Compound; Symmetry; Case; Functional; Calculated band gap [eV]
PdZrSi; P6₃mc, #186; -; LDA; 0.00
Mo₃S₂Te₄; P3m1, #156; under 1.5 GPa pressure; r²SCAN+D3(BJ); 0.00